First-principles data

compound & case & method & remark & result \\
\hline
α-cristobalite SiO$_2$(101) slab bearing 4.9 single silanols (≡Si-OH) per square nanometer of surface & band of the O-H stretch of weakly hydrogen-bonded OH bonded to Si (the higher in wavenumber of 2 such; 2 modes per cell) at the reacting site before the step O-SiMe3* + ZrCl4 → O-ZrCl3* + SiMe3Cl (earlier: SiMe3(NMe2) binds at O-H and loses NMe2 as HNMe2), A$_{cell}$ = 1.6 nm² & PBEsol & - & mean bond length ⟨r⟩ of the stretching bonds 0.980 Å \\
substrate-free HfO$_2$ film 5 cation layers thick, cut parallel to the (111) plane of the non-polar Pbcn crystal & -3% biaxially strained bare slab, indexed to a 4.9 × 5.7 × 5.2 Å cell & r2SCAN+rVV10 & this method missed its lab check; it may have no barrier to the lower form; only metastable & deviation of the cation interplanar spacing d_1,2 from its bulk value (planes indexed from the higher-vacuum-level surface) 3.0 %; deviation of the cation interplanar spacing d_2,3 from its bulk value (planes indexed from the higher-vacuum-level surface) -1.9 %; deviation of the cation interplanar spacing d_3,4 from its bulk value (planes indexed from the higher-vacuum-level surface) -4.1 %; deviation of the cation interplanar spacing d_4,5 from its bulk value (planes indexed from the higher-vacuum-level surface) -5.5 % \\